Task: estimate the DFT (PBEsol) result for MgCrBr₆ [R3̄, No. 148].
Answer: ΔEf -1.0 eV atom⁻¹

Q: What does DFT (PBEsol) give for BaCaPd₂O₆ [Amm2, No. 38]?
A: The ΔEf is -1.5 eV atom⁻¹.

Q: What does r2SCAN meta-GGA give for HfZrNbTe₆ [P3m1, No. 156] (remark: doubtful: it includes the strain energy of another functional's geometry)?
A: The ΔEf is -0.8 eV atom⁻¹.

Q: What does DFT (PBEsol) give for Y₃LuCo₄ [Cm, No. 8]?
A: The ΔEf is -0.2 eV atom⁻¹.

Q: What does r2SCAN meta-GGA give for Zn₃CdO₂S₂ [C2, No. 5]?
A: The ΔEf is -1.2 eV atom⁻¹.

Task: estimate the DFT (PBEsol) result for ordered MoSb₀.₅P₀.₅ [Pmn2₁, No. 31].
Answer: ΔEf -0.3 eV atom⁻¹

Task: estimate the HSE06 hybrid DFT result for Ti₂Cu₂Si₂AsP [P4mm, No. 99].
Answer: ΔEf -0.6 eV atom⁻¹

Q: What does SOGGA give for NbNiSi [P6₃mc, No. 186]?
A: The ΔEf is -0.7 eV atom⁻¹.

Q: What does DFT (PBEsol) give for NaGaSbH [P3m1]?
A: The ΔEf is -0.2 eV atom⁻¹.

Q: What does optB88-vdW give for MgY2Au [P4/mmm]?
A: The ΔEf is -0.5 eV atom⁻¹.

Task: estimate the r2SCAN+SOC result for SrAg₂Au [R3m, No. 160].
Answer: ΔEf -0.4 eV atom⁻¹

Q: What does SevenNet-0 (machine-learned potential) give for MgSb₂ [I4₁22, No. 98]?
A: The ΔEf is -0.1 eV atom⁻¹.

Q: What does PET-OMat-S (machine-learned potential) give for SrRuIrSi₂ [I4̄m2, No. 119]?
A: The ΔEf is -0.8 eV atom⁻¹.

Task: estimate the r2SCAN meta-GGA result for Zr₄AsC₂S [P6̄m2, No. 187].
Answer: ΔEf -1.4 eV atom⁻¹

Task: estimate the HSE06 hybrid DFT result for TiNb₂Pt [P4₂/mmc, No. 131] (remark: doubtful: it includes the strain energy of another functional's geometry).
Answer: ΔEf -0.6 eV atom⁻¹

Task: estimate the r2SCAN meta-GGA result for CdHg₂Zn₂Se₅ [R3m, No. 160].
Answer: ΔEf -0.6 eV atom⁻¹